crystal  symmetry  functional  longitudinal speed of sound in a polycrystal [km/s]  transverse speed of sound in a polycrystal [km/s]  elastic Debye temperature [K]
AlGaGe2Nb3Ta5  P1  GGA-PBEsol  5.449  3.115  403.9